DFT results

Y₃PdAg₂ (P4/mmm), nickel incorporated on the palladium sublattice (Ni(Pd)), sublattice concentration 1/4 | PBEsol | substitution energy E_sub: 1.1 eV
Zr₂O (P4₂/mnm) | PBEsol | mean density of states in a window of roughly ±0.2 eV centred on E_F: 0.508 states/eV per atom
Sr2Ag2In (P4/mbm), (100) surface, 8.1 Å film | PBEsol (remark: doubtful: this method may have relaxed the cell to another structure than the given one) | electron work function: 2.6 eV
Ga₄BP₅ (R3m) | PBEsol | hole conductivity effective mass (directional harmonic mean): 0.224 m0 | VRH shear modulus G: 57.98 GPa | Young's modulus (Voigt–Reuss–Hill average): 144.1 GPa | C11: 170.3 GPa | C12: 54.91 GPa
Pd₂Sn(101̄0) surface (P6̄2m), film thickness 12.8 Å | r2SCAN | electron work function: 4.6 eV
GdGa₂(112̄0) surface (P6/mmm), film thickness 6.3 Å | HSE12s | net spin moment: 2.5 μB per atom
Ga₂AlN₂As(100) surface (Imm2), film thickness 6.8 Å | r2SCAN | electron work function: 4.1 eV
Pd₂TeSe₆(0001) surface (P3̄1m), film thickness 9.7 Å | PET-MAD-S 1.6 (machine-learned potential) | surface formation energy: 0.0 J/m2